Calculated properties

At the r2SCAN with HSE06 band edges level, F on P's site in Ga3AlP4 (P-43m) (an ordered alloy, with the pure elements as reservoirs) (remark: not checked against measurements) shows a defect formation energy with EF halfway between the VBM and CBM of -1.02 eV and a most stable charge state with the Fermi level at midgap of 0.00 e.

At the B2GP-PLYP-D3(BJ)//ωB97X-D3(BJ) level, the gas-phase dissociative electron attachment e⁻ + La(NMe2)2(OH) → La(NMe2)2⁻ + OH (remark: not checked against measurements) shows a thermochemical threshold at 0 K of 4.57 eV.

At the r2SCAN+rVV10 on rev-vdW-DF2 geometries level, an ordered monolayer of the phosphonic acid C4H11O3P (R-PO(OH)2 → RPO3H* + ½ H2, R = butyl) on uncoated ZrN(100) substrate (3.82 molecules per nm², 2 per cell) (remark: this kind of calculation missed its lab check; such changes were mostly too negative) shows a WF shift vs. uncoated substrate of 0.32 eV.

At the DFT (PBEsol) level, the band of the antisymmetric deformation of CH3 bonded to Si (the lower in wavenumber of 2 such; 5 modes per cell) at the reacting site after the step SiMe3Cl → SiMe3* + Cl* on Al2O3(0001) (α phase, bare surface) (1.4 nm² cell) (remark: not checked against measurements; other bonds also changed, which the equation doesn't show; the product may have lower forms) shows an infrared band strength per cell for out-of-plane polarisation of 10 km/mol.

At the r2SCAN on HSE06 geometries level, a substitutional La impurity at the Zr site paired with the O vacancy (La_Zr–V_O) in monoclinic ZrO2 (charge 0, spin 1/2, on the O site with 3 Zr at a mean 2.09 Å, about C1 symmetry, nucleus: O with 4 Zr at 2.15 to 2.33 Å, 2.15 Å from the atom with the most spin) (remark: in a test radical the isotropic part was over 25% off the all-electron value) shows an isotropic ¹⁷O hyperfine constant A_iso of -12.8 MHz and an axial component of the ¹⁷O hyperfine tensor, (A∥ − A_iso)/2 of -4.84 MHz.

According to HSE06 ΔSCF, an Al atom (bonded to 4 N at 1.85 to 1.88 Å; 1.9 Å from the defect's centre; 1.5 Å into the Al0.25Ga0.75N from the interface at the N face (000-1) of Al0.25Ga0.75N) at an N dangling bond (backed by two Ga and one Al) (charge 0; spin moment 1 μB; 1.1 Å into the Al0.25Ga0.75N from the interface at the N face (000-1) of Al0.25Ga0.75N) in a stack of SiO2 on the polar faces of Al0.25Ga0.75N (remark: atoms' shifts narrowly missed their lab check; one small model of the interface; the mean of any spin-split line; the frozen core made Al's shifts 12% off in test molecules) has an Al 2p core-level shift (CLS) referenced to the same atom in the defect-free cell of -0.07 eV.

According to RPBE//rev-vdW-DF2, the NH3* + I* → NH2* + HI* step on the (110) surface of CoSi2 with mixed Co/Si termination (remark: not checked against measurements) has a reaction energy with each species adsorbed separately of 0.99 eV.

At the DD-PBE0 on HSE06 geometries level, a substitutional Ti impurity at the Hf site paired with the Li interstitial (Ti_Hf–Li_i) in baddeleyite-type HfO2 (charge -1, spin 1, about C1 symmetry, nucleus: Hf with 7 O at 2.06 to 2.25 Å, 3.53 Å from the atom with the most spin) shows a Voronoi spin population of the atom of 0.004 electrons.